{"formula": "Ca2Ag5Zn4", "sg": "Immm, no. 71", "xc": "r²SCAN", "heat of formation [eV atom⁻¹]": -0.16}
{"formula": "Ni3Te2Se4", "sg": "C2/m, no. 12", "xc": "r²SCAN", "bulk elastic modulus [GPa]": 73}
{"formula": "HfTiMn2Ir2Al2", "sg": "P-4m2, no. 115", "xc": "r²SCAN", "mean Mn spin magnetic moment including the spin polarization it induces [Bohr magnetons]": 4.06}
{"formula": "BaHf2F10", "sg": "C2/c, no. 15", "xc": "r²SCAN", "E above hull [meV/atom]": 12, "E_coh [eV atom⁻¹]": 5.95, "theoretical density [g/cm^3]": 5.75, "energy of formation including the spin-orbit interaction [eV atom⁻¹]": -4.132}
{"formula": "RbNaCa2Cl6", "sg": "R3, no. 146", "xc": "r2SCAN+rVV10", "hole eff. mass (ab plane) [m_0]": 4.8, "hole mass parallel to the c-axis [m_0]": 7.5}
{"formula": "Rh4Zn3As", "sg": "P4/mmm", "xc": "r²SCAN", "PDOS(EF) of rhodium 4d orbitals per eV per atom of Rh": 0.36, "PDOS(EF) of zinc 3d orbitals per eV per atom of Zn": 0.008, "PDOS(EF) of arsenic 4s orbitals per eV per atom of As": 0.088, "PDOS(EF) of arsenic 4p orbitals per eV per atom of As": 0.14}
{"formula": "K3Sr2NpO6", "sg": "C2/m, no. 12", "xc": "r²SCAN", "m*h (8° off [10−1]) [m_0]": 16, "m*h (5° off [101]) [m_0]": 25}
{"formula": "TlMgMnCl6", "sg": "P-3, no. 147", "xc": "r2SCAN+U+rVV10", "magnitude of the Mn spin magnetic moment with spin-orbit coupling [Bohr magnetons]": 4.39}